With r2SCAN, we obtain for an In atom (bonded to 5 O; 3.28 Å from the defect) at an O vacancy holding two H (charge +2; as one H on metal and a hydroxyl; the missing O was bonded to 2 In and 1 Ga; nearest metals Ga at 1.7 Å, In at 2.0 Å, In at 2.3 Å, In at 3.6 Å and Zn at 4.6 Å) in amorphous InGaZnO4 of low density (4.75 g/cm³) (remark: not checked against measurements; a learned potential made the glass; without the cell's charged background, about 0.2 eV higher per unit of positive charge; with the core hole its sign may differ) an In 1s binding energy shift in the initial-state approximation, relative to the In mean in the pristine film of 0.07 eV and an initial-state ΔBE(In 1s) vs. the same atom without the defect of 0.27 eV.